Computed values

crystal & symmetry & case & functional & remark & result & measured \\
\hline
As$_2$OS$_2$ & P1 & two-dimensional (2D) nanosheet, 2 layers & r²SCAN-L & - & calculated smallest direct gap 1.918 eV & - \\
ordered Ge$_{0.6}$Si$_{0.4}$ & I4$_1$/amd & - & PET-OMat-S (machine-learned potential) & - & average volume per atom 22.3 A^3/atom & - \\
YCuMnGe2 & I-4m2 & neutral Ge-on-Cu antisite, 25-atom cell, from the pure elements & r²SCAN+rVV10 & doubtful: it includes the strain energy of another functional's geometry & formation energy 1.06 eV & - \\
Mn$_4$AlFeCo$_2$C$_8$ & C2 & - & r2SCAN & doubtful & highest spin magnetic moment among all atomic sites 2.174 μ_B; energy relative to the composition-weighted average of Mn$_2$FeCoC$_4$ and Mn$_2$AlCoC$_4$ in their I$\bar{4}$ forms -6.069 meV per atom & - \\
stannite-type Cu$_2$HgGeS$_4$ & - & Pt at the Hg position, 1 in 4 & r²SCAN+rVV10 & - & substitutional energy 0.84 eV & - \\
β-CuI & P$\bar{3}$m1 & - & SCAN & - & m$_h$* (harmonic average over directions) 0.746 m₀ & CuI (F-43m): hole mass = 1.4 m_e (from emission band temperature shift, exciton-electron collision emission) \\
FrK$_2$Ag$_2$AuBi$_2$ & C2/m & - & HSE06 & - & incompressibility 17 GPa & - \\
LaRh$_2$NiB & P2/m & Co at the Ni position, 1 in 6 & r2SCAN & - & a-axis lattice constant 4.075 Å; b lattice parameter 4.258 Å; c lattice constant 4.260 Å; mean dopant–neighbour distance over the 2 closest atoms 2.003 Å; volume change per atom -0.280 % & - \\